Computed values

Crystal & Symmetry & Case & Functional & Remark & Result \\
\hline
magnesium lanthanum nickel phosphide (MgLaNi$_2$P$_2$) & P-3m1 & - & MACE-MPA-0 (machine-learned potential) & - & elastic constant C$_{44}$ 48.75 GPa; Poisson's ratio (Hill) 0.280; longitudinal acoustic velocity (polycrystalline average) 5.160 km/s; polycrystalline transverse sound velocity 2.852 km/s; Debye temperature Θ$_D$ from the average sound velocity 371.7 K \\
gallium chloride (GaCl) & Cmcm & +0.8% uniaxial strain along [001] & HSE06+D3(BJ) & doubtful: it relaxed to a cell whose proportions differ from the given one's by over 8% & calculated band gap 1.27 eV \\